Calculated properties

According to HSE06 + SOC, hole-type charge carriers in ordered Sb₂Se₁.₅S₁.₅ (space group No. 26) has a Seebeck coefficient α for a doping density of 1e+18/cm³ at 300 K of 613 uV/K, a Seebeck coefficient α for a doping density of 1e+19/cm³ at 300 K of 415 uV/K, a Seebeck coefficient α for a doping density of 1e+20/cm³ at 300 K of 220 uV/K and a Seebeck coefficient α for a doping density of 1e+21/cm³ at 300 K of 52 uV/K.
According to HSE06 + SOC, negative charge carriers (e⁻) in CaGeF₆ (space group No. 225) has a Seebeck coefficient α for a doping density of 1e+18/cm³ at 300 K of -437 uV/K, a Seebeck coefficient α for a doping density of 1e+19/cm³ at 300 K of -243 uV/K and a Seebeck coefficient α for a doping density of 1e+20/cm³ at 300 K of -86 uV/K.
At the r2SCAN + SOC level, hole-type charge carriers in Tl₃SbS₄ (space group No. 2) shows a Seebeck coefficient α for a doping density of 1e+18/cm³ at 300 K of 591 uV/K, a Seebeck coefficient α for a doping density of 1e+19/cm³ at 300 K of 394 uV/K, a Seebeck coefficient α for a doping density of 1e+20/cm³ at 300 K of 200 uV/K and a Seebeck coefficient α for a doping density of 1e+21/cm³ at 300 K of 47 uV/K.
At the r2SCAN + SOC level, negative charge carriers (e⁻) in defect chalcopyrite zinc thiogallate shows a Seebeck coefficient α for a doping density of 1e+18/cm³ at 300 K of -316 uV/K, a Seebeck coefficient α for a doping density of 1e+19/cm³ at 300 K of -138 uV/K and a Seebeck coefficient α for a doping density of 1e+20/cm³ at 300 K of -38 uV/K.
At the r2SCAN + SOC level, holes in Na(CH4ON2)Cl·H2O (space group C2) (remark: The holes are so heavy that they may hop rather than move in bands, which the calculation assumes) shows a Seebeck coefficient α for a doping density of 1e+18/cm³ at 300 K of 746 uV/K, a Seebeck coefficient α for a doping density of 1e+19/cm³ at 300 K of 547 uV/K, a Seebeck coefficient α for a doping density of 1e+20/cm³ at 300 K of 349 uV/K and a Seebeck coefficient α for a doping density of 1e+21/cm³ at 300 K of 159 uV/K.
According to r2SCAN + SOC, electrons in cubic GeTe (space group Fm-3m) (remark: The undoped crystal's own electrons and holes change the coefficient by 10 μV/K or more up to 10¹⁹ per cm³ at 300 K, up to 10²⁰ at 600 K and up to 10²⁰ at 900 K, and the second set's often at heavier doping and lower temperature too. Those values, of which some even have their sign reversed, hang on the gap, and on giving electrons and holes the same relaxation time. r2SCAN can close a real gap. HSE06 gives these bands a gap of 0.29 eV) has a Seebeck coefficient α for a doping density of 1e+18/cm³ at 300 K of 12 uV/K, a Seebeck coefficient α for a doping density of 1e+19/cm³ at 300 K of -196 uV/K, a Seebeck coefficient α for a doping density of 1e+20/cm³ at 300 K of -123 uV/K and a Seebeck coefficient α for a doping density of 1e+21/cm³ at 300 K of -57 uV/K.
At the HSE06 + SOC level, hole-type charge carriers in CaGe₃S₄ (space group No. 63) shows a Seebeck coefficient α for a doping density of 1e+18/cm³ at 300 K of 320 uV/K, a Seebeck coefficient α for a doping density of 1e+19/cm³ at 300 K of 137 uV/K and a Seebeck coefficient α for a doping density of 1e+20/cm³ at 300 K of 35 uV/K.
According to HSE06 + SOC, negative charge carriers (e⁻) in Ca₃AsCl₃ (space group No. 221) has a Seebeck coefficient α for a doping density of 1e+18/cm³ at 300 K of -526 uV/K, a Seebeck coefficient α for a doping density of 1e+19/cm³ at 300 K of -329 uV/K, a Seebeck coefficient α for a doping density of 1e+20/cm³ at 300 K of -149 uV/K and a Seebeck coefficient α for a doping density of 1e+21/cm³ at 300 K of -44 uV/K.
According to r2SCAN + SOC, electrons in Zr2O(PO4)2 (space group Cmce) has a Seebeck coefficient α for a doping density of 1e+18/cm³ at 300 K of -703 uV/K, a Seebeck coefficient α for a doping density of 1e+19/cm³ at 300 K of -504 uV/K, a Seebeck coefficient α for a doping density of 1e+20/cm³ at 300 K of -306 uV/K and a Seebeck coefficient α for a doping density of 1e+21/cm³ at 300 K of -112 uV/K.
According to r2SCAN + SOC, negative charge carriers (e⁻) in SnGe(PO₄)₂ (space group No. 12) has a Seebeck coefficient α for a doping density of 1e+18/cm³ at 300 K of -446 uV/K, a Seebeck coefficient α for a doping density of 1e+19/cm³ at 300 K of -257 uV/K, a Seebeck coefficient α for a doping density of 1e+20/cm³ at 300 K of -142 uV/K and a Seebeck coefficient α for a doping density of 1e+21/cm³ at 300 K of -99 uV/K.
According to r2SCAN + SOC, holes in Li2Nb4O11 (space group C2/c) has a Seebeck coefficient α for a doping density of 1e+18/cm³ at 300 K of 637 uV/K, a Seebeck coefficient α for a doping density of 1e+19/cm³ at 300 K of 441 uV/K, a Seebeck coefficient α for a doping density of 1e+20/cm³ at 300 K of 256 uV/K and a Seebeck coefficient α for a doping density of 1e+21/cm³ at 300 K of 122 uV/K.
At the r2SCAN + SOC level, hole-type charge carriers in Sr₂CaO₃ (space group No. 164) shows a Seebeck coefficient α for a doping density of 1e+18/cm³ at 300 K of 671 uV/K, a Seebeck coefficient α for a doping density of 1e+19/cm³ at 300 K of 474 uV/K, a Seebeck coefficient α for a doping density of 1e+20/cm³ at 300 K of 283 uV/K and a Seebeck coefficient α for a doping density of 1e+21/cm³ at 300 K of 132 uV/K.
At the r2SCAN + SOC level, holes in As2S5 (space group C2/c) shows a Seebeck coefficient α for a doping density of 1e+18/cm³ at 300 K of 620 uV/K, a Seebeck coefficient α for a doping density of 1e+19/cm³ at 300 K of 421 uV/K, a Seebeck coefficient α for a doping density of 1e+20/cm³ at 300 K of 226 uV/K and a Seebeck coefficient α for a doping density of 1e+21/cm³ at 300 K of 72 uV/K.
At the r2SCAN + SOC level, hole-type charge carriers in AgZnPS₄ (space group No. 33) shows a Seebeck coefficient α for a doping density of 1e+18/cm³ at 300 K of 537 uV/K, a Seebeck coefficient α for a doping density of 1e+19/cm³ at 300 K of 343 uV/K, a Seebeck coefficient α for a doping density of 1e+20/cm³ at 300 K of 182 uV/K and a Seebeck coefficient α for a doping density of 1e+21/cm³ at 300 K of 75 uV/K.
According to r2SCAN + SOC, hole-type charge carriers in ordered Hg₀.₅Zn₀.₅Se (space group No. 115) (remark: The undoped crystal's own electrons and holes change the coefficient by 10 μV/K or more up to 10¹⁸ per cm³ at 600 K and up to 10¹⁹ at 900 K, and the second set's often at heavier doping and lower temperature too. Those values, of which some even have their sign reversed, hang on the gap, and on giving electrons and holes the same relaxation time. r2SCAN usually makes a gap too narrow. HSE06 gives these bands a gap of 0.79 eV) has a Seebeck coefficient α for a doping density of 1e+18/cm³ at 300 K of 411 uV/K, a Seebeck coefficient α for a doping density of 1e+19/cm³ at 300 K of 246 uV/K, a Seebeck coefficient α for a doping density of 1e+20/cm³ at 300 K of 127 uV/K and a Seebeck coefficient α for a doping density of 1e+21/cm³ at 300 K of 42 uV/K.
At the HSE06 + SOC level, hole-type charge carriers in Y₂ScN₃ (space group No. 164) shows a Seebeck coefficient α for a doping density of 1e+18/cm³ at 300 K of 470 uV/K, a Seebeck coefficient α for a doping density of 1e+19/cm³ at 300 K of 282 uV/K, a Seebeck coefficient α for a doping density of 1e+20/cm³ at 300 K of 132 uV/K and a Seebeck coefficient α for a doping density of 1e+21/cm³ at 300 K of 40 uV/K.
According to r2SCAN + SOC, hole-type charge carriers in Ag₂GaAlSe₄ (space group No. 82) has a Seebeck coefficient α for a doping density of 1e+18/cm³ at 300 K of 490 uV/K, a Seebeck coefficient α for a doping density of 1e+19/cm³ at 300 K of 301 uV/K, a Seebeck coefficient α for a doping density of 1e+20/cm³ at 300 K of 161 uV/K and a Seebeck coefficient α for a doping density of 1e+21/cm³ at 300 K of 86 uV/K.
According to r2SCAN + SOC, holes in zinc-blende AlP (space group F-43m) has a Seebeck coefficient α for a doping density of 1e+18/cm³ at 300 K of 594 uV/K, a Seebeck coefficient α for a doping density of 1e+19/cm³ at 300 K of 397 uV/K, a Seebeck coefficient α for a doping density of 1e+20/cm³ at 300 K of 210 uV/K and a Seebeck coefficient α for a doping density of 1e+21/cm³ at 300 K of 66 uV/K.
According to r2SCAN + SOC, holes in PrRhC2 (space group Amm2) (remark: The undoped crystal's own electrons and holes change the coefficient by 10 μV/K or more up to 10²¹ per cm³ at 300 K, up to 10²¹ at 600 K and up to 10²¹ at 900 K, and the second set's often at heavier doping and lower temperature too. Those values, of which some even have their sign reversed, hang on the overlap, and on giving electrons and holes the same relaxation time. r2SCAN can close a real gap) has a Seebeck coefficient α for a doping density of 1e+18/cm³ at 300 K of -7 uV/K, a Seebeck coefficient α for a doping density of 1e+19/cm³ at 300 K of -7 uV/K, a Seebeck coefficient α for a doping density of 1e+20/cm³ at 300 K of -7 uV/K and a Seebeck coefficient α for a doping density of 1e+21/cm³ at 300 K of -6 uV/K.
According to HSE06 + SOC, hole-type charge carriers in iodyl fluoride (space group No. 19) has a Seebeck coefficient α for a doping density of 1e+18/cm³ at 300 K of 659 uV/K, a Seebeck coefficient α for a doping density of 1e+19/cm³ at 300 K of 461 uV/K, a Seebeck coefficient α for a doping density of 1e+20/cm³ at 300 K of 270 uV/K and a Seebeck coefficient α for a doping density of 1e+21/cm³ at 300 K of 103 uV/K.
At the HSE06 + SOC level, electrons in CdZnTeSe (space group R3m) shows a Seebeck coefficient α for a doping density of 1e+18/cm³ at 300 K of -227 uV/K, a Seebeck coefficient α for a doping density of 1e+19/cm³ at 300 K of -79 uV/K and a Seebeck coefficient α for a doping density of 1e+20/cm³ at 300 K of -22 uV/K.
At the r2SCAN + SOC level, negative charge carriers (e⁻) in YAg₃Te₃ (space group No. 148) (remark: The undoped crystal's own electrons and holes change the coefficient by 10 μV/K or more up to 10¹⁸ per cm³ at 900 K, and the second set's often at heavier doping and lower temperature too. Those values hang on the gap, and on giving electrons and holes the same relaxation time. r2SCAN usually makes a gap too narrow. HSE06 gives these bands a gap of 1.48 eV) shows a Seebeck coefficient α for a doping density of 1e+18/cm³ at 300 K of -458 uV/K, a Seebeck coefficient α for a doping density of 1e+19/cm³ at 300 K of -289 uV/K, a Seebeck coefficient α for a doping density of 1e+20/cm³ at 300 K of -181 uV/K and a Seebeck coefficient α for a doping density of 1e+21/cm³ at 300 K of -69 uV/K.
At the HSE06 + SOC level, holes in Cu2CdSiSe4 (space group Pmn21) shows a Seebeck coefficient α for a doping density of 1e+18/cm³ at 300 K of 458 uV/K, a Seebeck coefficient α for a doping density of 1e+19/cm³ at 300 K of 268 uV/K, a Seebeck coefficient α for a doping density of 1e+20/cm³ at 300 K of 123 uV/K and a Seebeck coefficient α for a doping density of 1e+21/cm³ at 300 K of 56 uV/K.
According to r2SCAN + SOC, hole-type charge carriers in CaAgP (space group No. 189) (remark: The undoped crystal's own electrons and holes change the coefficient by 10 μV/K or more up to 10¹⁸ per cm³ at 300 K, up to 10¹⁹ at 600 K and up to 10¹⁹ at 900 K, and the second set's often at heavier doping and lower temperature too. Those values hang on the gap, and on giving electrons and holes the same relaxation time. r2SCAN usually makes a gap too narrow. HSE06 gives these bands a gap of 0.18 eV) has a Seebeck coefficient α for a doping density of 1e+18/cm³ at 300 K of 56 uV/K, a Seebeck coefficient α for a doping density of 1e+19/cm³ at 300 K of 91 uV/K and a Seebeck coefficient α for a doping density of 1e+20/cm³ at 300 K of 36 uV/K.
According to r2SCAN + SOC, hole-type charge carriers in GaAl₂N₃ (space group No. 8) has a Seebeck coefficient α for a doping density of 1e+18/cm³ at 300 K of 652 uV/K, a Seebeck coefficient α for a doping density of 1e+19/cm³ at 300 K of 455 uV/K, a Seebeck coefficient α for a doping density of 1e+20/cm³ at 300 K of 264 uV/K and a Seebeck coefficient α for a doping density of 1e+21/cm³ at 300 K of 111 uV/K.
At the r2SCAN + SOC level, negative charge carriers (e⁻) in BaIn₂ (space group No. 74) (remark: The undoped crystal's own electrons and holes change the coefficient by 10 μV/K or more up to 10²⁰ per cm³ at 300 K, up to 10²¹ at 600 K and up to 10²¹ at 900 K, and the second set's often at heavier doping and lower temperature too. Those values, of which some even have their sign reversed, hang on the overlap, and on giving electrons and holes the same relaxation time. r2SCAN can close a real gap. HSE06 gives these bands no gap) shows a Seebeck coefficient α for a doping density of 1e+18/cm³ at 300 K of 1 uV/K, a Seebeck coefficient α for a doping density of 1e+19/cm³ at 300 K of 1 uV/K, a Seebeck coefficient α for a doping density of 1e+20/cm³ at 300 K of 1 uV/K and a Seebeck coefficient α for a doping density of 1e+21/cm³ at 300 K of -3 uV/K.
According to r2SCAN + SOC, negative charge carriers (e⁻) in indium(I) sulfide (space group No. 157) (remark: The undoped crystal's own electrons and holes change the coefficient by 10 μV/K or more up to 10²⁰ per cm³ at 300 K, up to 10²⁰ at 600 K and up to 10²¹ at 900 K, and the second set's often at heavier doping and lower temperature too. Those values, of which some even have their sign reversed, hang on the overlap, and on giving electrons and holes the same relaxation time. r2SCAN can close a real gap. HSE06 gives these bands no gap) has a Seebeck coefficient α for a doping density of 1e+18/cm³ at 300 K of 53 uV/K, a Seebeck coefficient α for a doping density of 1e+19/cm³ at 300 K of 53 uV/K, a Seebeck coefficient α for a doping density of 1e+20/cm³ at 300 K of 44 uV/K and a Seebeck coefficient α for a doping density of 1e+21/cm³ at 300 K of -40 uV/K.
At the HSE06 + SOC level, holes in Sr2Ca(BO3)2 (space group C2/m) shows a Seebeck coefficient α for a doping density of 1e+18/cm³ at 300 K of 640 uV/K, a Seebeck coefficient α for a doping density of 1e+19/cm³ at 300 K of 442 uV/K, a Seebeck coefficient α for a doping density of 1e+20/cm³ at 300 K of 244 uV/K and a Seebeck coefficient α for a doping density of 1e+21/cm³ at 300 K of 73 uV/K.
According to HSE06 + SOC, hole-type charge carriers in langasite-type La₃Zn₃Ge₂SbO₁₄ (remark: The holes are so heavy that they may hop rather than move in bands, which the calculation assumes) has a Seebeck coefficient α for a doping density of 1e+18/cm³ at 300 K of 776 uV/K, a Seebeck coefficient α for a doping density of 1e+19/cm³ at 300 K of 578 uV/K, a Seebeck coefficient α for a doping density of 1e+20/cm³ at 300 K of 380 uV/K and a Seebeck coefficient α for a doping density of 1e+21/cm³ at 300 K of 183 uV/K.
At the HSE06 + SOC level, negative charge carriers (e⁻) in Sr₅(AsO₄)₃F apatite shows a Seebeck coefficient α for a doping density of 1e+18/cm³ at 300 K of -390 uV/K, a Seebeck coefficient α for a doping density of 1e+19/cm³ at 300 K of -201 uV/K and a Seebeck coefficient α for a doping density of 1e+20/cm³ at 300 K of -61 uV/K.
According to HSE06 + SOC, hole-type charge carriers in Ca₃Cu₂Zn₂P₄ (space group No. 164) has a Seebeck coefficient α for a doping density of 1e+18/cm³ at 300 K of 434 uV/K, a Seebeck coefficient α for a doping density of 1e+19/cm³ at 300 K of 242 uV/K and a Seebeck coefficient α for a doping density of 1e+20/cm³ at 300 K of 77 uV/K.
At the HSE06 + SOC level, holes in Cd4TeSe3 (space group Pmm2) shows a Seebeck coefficient α for a doping density of 1e+18/cm³ at 300 K of 443 uV/K, a Seebeck coefficient α for a doping density of 1e+19/cm³ at 300 K of 257 uV/K, a Seebeck coefficient α for a doping density of 1e+20/cm³ at 300 K of 117 uV/K and a Seebeck coefficient α for a doping density of 1e+21/cm³ at 300 K of 26 uV/K.